1. Ga$_7$InSe$_6$S$_2$ in P3m1, at 2 GPa: r2SCAN+D3(BJ) unit-cell parameter a 3.703 angstrom, unit-cell edge length c 30.99 angstrom, ρ$_{calc}$ 5.147 g cm⁻³, ⟨d$_{NN}$⟩ 2.427 angstrom, minimum first-shell distance around Ga 2.357 angstrom, maximum first-shell Ga–neighbour separation r$_{max}$ 2.582 angstrom
2. ZnCuAgSiTe$_4$ in I$\bar{4}$: HSE06 unit-cell parameter a 6.078 angstrom, unit-cell edge length c 12.34 angstrom, ρ$_{calc}$ 5.648 g cm⁻³, ⟨d$_{NN}$⟩ 2.595 angstrom